quartz (SiO2) in P3_221, (B_Si–Na_i) defect complex, charge 0, C1 symmetry, local vibrational mode: the 2nd highest of 3, in a phonon gap by RPBE at r²SCAN's lattice (remark: its lab check passed, but had no case like this) => harmonic vibrational frequency 936 cm⁻¹
diamond cubic Si, (Bi_Si–N_i) defect complex, charge 0, Cs symmetry, local vibrational mode: the 3rd highest of 3, mostly of atoms other than the defect's N by HSE06 at r²SCAN's lattice => harmonic vibrational frequency (64-site supercell, single k-point) 596 cm⁻¹